Formula & Space group & Functional & Remark & Result \\
\hline
NiCu3 & I4/mmm & WC & - & density of electronic states g(E) within roughly 0.4 eV on either side of the Fermi level 0.624 states/eV per atom \\
V5Mo & C2/m & r²SCAN+rVV10 & - & density of electronic states g(E) within roughly 0.2 eV on either side of the Fermi level 1.358 states/eV per atom \\
Cr2CoNi5 & I4/mmm & PBEsol+DMFT & - & largest persistent d-electron local moment in the paramagnet 2.128 Bohr magnetons; maximum instantaneous local moment of a d shell 2.838 Bohr magnetons \\
NaAuS2O8 & P21/c & hybrid DFT (HSE06) & doubtful & calculated maximum bandgap in the neighbourhood of the Fermi energy 3.523 eV \\